{"compound": "Ca3NiPd6Pt2", "space_group": "R-3m, #166", "method": "r2SCAN", "average atomic basin volume of calcium from Bader analysis [Å3]": 13.2, "average atomic basin volume of nickel from Bader analysis [Å3]": 14.9, "average atomic basin volume of palladium from Bader analysis [Å3]": 19.6, "average atomic basin volume of platinum from Bader analysis [Å3]": 21.0}
{"compound": "PtCu14Zn", "space_group": "Amm2", "method": "r2SCAN", "average atomic basin volume of platinum from Bader analysis [Å3]": 17.6, "average atomic basin volume of copper from Bader analysis [Å3]": 11.5, "average atomic basin volume of zinc from Bader analysis [Å3]": 11.0}
{"compound": "antiperovskite Er3AlC", "method": "r2SCAN", "average atomic basin volume of erbium from Bader analysis [Å3]": 17.8, "average atomic basin volume of aluminum from Bader analysis [Å3]": 40.3, "average atomic basin volume of carbon from Bader analysis [Å3]": 17.4}
{"compound": "YBi2", "space_group": "Pnma, #62", "method": "r2SCAN+rVV10", "average atomic basin volume of yttrium from Bader analysis [Å3]": 17.5, "average atomic basin volume of bismuth from Bader analysis [Å3]": 36.0}
{"compound": "K2MgInCl6", "space_group": "R-3m, #166", "method": "r2SCAN+rVV10", "average atomic basin volume of potassium from Bader analysis [Å3]": 23.3, "average atomic basin volume of magnesium from Bader analysis [Å3]": 5.5, "average atomic basin volume of indium from Bader analysis [Å3]": 22.3, "average atomic basin volume of chlorine from Bader analysis [Å3]": 33.3}
{"compound": "SmCr2B6", "space_group": "Immm, #71", "method": "r2SCAN", "average atomic basin volume of samarium from Bader analysis [Å3]": 15.6, "average atomic basin volume of chromium from Bader analysis [Å3]": 8.7, "average atomic basin volume of boron from Bader analysis [Å3]": 8.6}
{"compound": "hexagonal gadox", "method": "r2SCAN", "average atomic basin volume of gadolinium from Bader analysis [Å3]": 15.2, "average atomic basin volume of oxygen from Bader analysis [Å3]": 14.2, "average atomic basin volume of sulfur from Bader analysis [Å3]": 26.9}
{"compound": "Tl2GeTeO6", "space_group": "R3, #146", "method": "r2SCAN+rVV10", "average atomic basin volume of thallium from Bader analysis [Å3]": 30.6, "average atomic basin volume of germanium from Bader analysis [Å3]": 6.2, "average atomic basin volume of tellurium from Bader analysis [Å3]": 8.7, "average atomic basin volume of oxygen from Bader analysis [Å3]": 14.1}
{"compound": "CaV2O4", "space_group": "Fddd", "method": "r2SCAN+U", "average atomic basin volume of calcium from Bader analysis [Å3]": 12.8, "average atomic basin volume of vanadium from Bader analysis [Å3]": 8.4, "average atomic basin volume of oxygen from Bader analysis [Å3]": 13.6}
{"compound": "C24H22O12P4Rb2", "space_group": "P-1, #2", "method": "r2SCAN+rVV10", "average atomic basin volume of rubidium from Bader analysis [Å3]": 25.9, "average atomic basin volume of hydrogen from Bader analysis [Å3]": 4.7, "average atomic basin volume of carbon from Bader analysis [Å3]": 11.3, "average atomic basin volume of phosphorus from Bader analysis [Å3]": 3.5, "average atomic basin volume of oxygen from Bader analysis [Å3]": 17.7}
{"compound": "C12H12O6P2", "space_group": "P21/c, #14", "method": "r2SCAN+rVV10", "average atomic basin volume of carbon from Bader analysis [Å3]": 10.9, "average atomic basin volume of hydrogen from Bader analysis [Å3]": 4.2, "average atomic basin volume of phosphorus from Bader analysis [Å3]": 3.4, "average atomic basin volume of oxygen from Bader analysis [Å3]": 17.5}
{"compound": "CsBiFeCl6", "space_group": "C2", "method": "r2SCAN+U+rVV10", "average atomic basin volume of cesium from Bader analysis [Å3]": 39.1, "average atomic basin volume of bismuth from Bader analysis [Å3]": 20.4, "average atomic basin volume of iron from Bader analysis [Å3]": 11.0, "average atomic basin volume of chlorine from Bader analysis [Å3]": 33.2}
{"compound": "LaMg2SnN", "space_group": "P4/mmm, #123", "method": "r2SCAN", "average atomic basin volume of lanthanum from Bader analysis [Å3]": 21.4, "average atomic basin volume of magnesium from Bader analysis [Å3]": 7.2, "average atomic basin volume of tin from Bader analysis [Å3]": 47.2, "average atomic basin volume of nitrogen from Bader analysis [Å3]": 20.7}
{"compound": "BiInCl6", "space_group": "C2", "method": "r2SCAN+rVV10", "average atomic basin volume of bismuth from Bader analysis [Å3]": 20.4, "average atomic basin volume of indium from Bader analysis [Å3]": 13.5, "average atomic basin volume of chlorine from Bader analysis [Å3]": 32.1}
{"compound": "Zr5Nb", "space_group": "P-62m", "method": "r2SCAN", "average atomic basin volume of zirconium from Bader analysis [Å3]": 21.1, "average atomic basin volume of niobium from Bader analysis [Å3]": 29.6}
{"compound": "CrCoP2", "space_group": "P21/m, #11", "method": "r2SCAN", "average atomic basin volume of chromium from Bader analysis [Å3]": 9.8, "average atomic basin volume of cobalt from Bader analysis [Å3]": 9.8, "average atomic basin volume of phosphorus from Bader analysis [Å3]": 16.1}
{"compound": "SrLa2Co3O9", "space_group": "P-1", "method": "r2SCAN+U", "average atomic basin volume of strontium from Bader analysis [Å3]": 15.0, "average atomic basin volume of lanthanum from Bader analysis [Å3]": 16.9, "average atomic basin volume of cobalt from Bader analysis [Å3]": 7.0, "average atomic basin volume of oxygen from Bader analysis [Å3]": 11.2}
{"compound": "TaVW14", "space_group": "Cmmm", "method": "r2SCAN", "average atomic basin volume of tantalum from Bader analysis [Å3]": 13.9, "average atomic basin volume of vanadium from Bader analysis [Å3]": 10.3, "average atomic basin volume of tungsten from Bader analysis [Å3]": 16.4}
{"compound": "Pt2Cu2ZnGa2", "space_group": "C2/m", "method": "r2SCAN", "average atomic basin volume of platinum from Bader analysis [Å3]": 19.0, "average atomic basin volume of copper from Bader analysis [Å3]": 11.9, "average atomic basin volume of zinc from Bader analysis [Å3]": 10.6, "average atomic basin volume of gallium from Bader analysis [Å3]": 12.1}
{"compound": "CsRbCl2F8", "space_group": "I-4, #82", "method": "r2SCAN", "average atomic basin volume of cesium from Bader analysis [Å3]": 36.6, "average atomic basin volume of rubidium from Bader analysis [Å3]": 26.6, "average atomic basin volume of chlorine from Bader analysis [Å3]": 14.3, "average atomic basin volume of fluorine from Bader analysis [Å3]": 15.3}
{"compound": "KThO(AsO4)", "space_group": "C2/c, #15", "method": "r2SCAN", "average atomic basin volume of potassium from Bader analysis [Å3]": 20.4, "average atomic basin volume of thorium from Bader analysis [Å3]": 18.8, "average atomic basin volume of arsenic from Bader analysis [Å3]": 8.1, "average atomic basin volume of oxygen from Bader analysis [Å3]": 18.4}
{"compound": "Na4Sn3F10", "space_group": "C2/c, #15", "method": "r2SCAN", "average atomic basin volume of sodium from Bader analysis [Å3]": 8.1, "average atomic basin volume of tin from Bader analysis [Å3]": 29.7, "average atomic basin volume of fluorine from Bader analysis [Å3]": 16.1}
{"compound": "Cd3NpO6", "space_group": "R-3, #148", "method": "r2SCAN+U", "average atomic basin volume of cadmium from Bader analysis [Å3]": 15.2, "average atomic basin volume of neptunium from Bader analysis [Å3]": 13.9, "average atomic basin volume of oxygen from Bader analysis [Å3]": 14.1}
{"compound": "InCr5Se8", "space_group": "F-43m", "method": "r2SCAN", "average atomic basin volume of indium from Bader analysis [Å3]": 21.0, "average atomic basin volume of chromium from Bader analysis [Å3]": 12.2, "average atomic basin volume of selenium from Bader analysis [Å3]": 28.6}